{"compound": "I6 V1 Zr1", "space_group": "P-31m", "system": "pressurized to 4 GPa", "method": "PBEsol0", "remark": "not the ground state", "magnetic moment [μB per atom]": 0.38}
{"compound": "S2 Te2 V1 W1", "space_group": "P3m1", "method": "r2SCAN", "magnetic moment [μB per atom]": 0.17}
{"compound": "Fe2 O5", "space_group": "C2/m", "system": "lattice parameters set to Ru2O5 values", "method": "PBEsol", "magnetic moment [μB per atom]": 0.84}
{"compound": "Cu3PtNi2", "space_group": "P3m1", "method": "LAK", "magnetic moment [μB per atom]": 0.24}